Simulation summary

## Cd2S3Zn [Cm]
vdW-DF3-opt2 results
mean atomic volume: 23.3 A^3/atom

## B2O5SrZn [C2], neutral interstitial boron, 27-atom cell
DD-RSH-CAM results
calculated energy gap between occupied and unoccupied states: 3.547 eV
net spin magnetisation per cell: 1 Bohr magnetons
max. atomic spin moment ms: 0.277 Bohr magnetons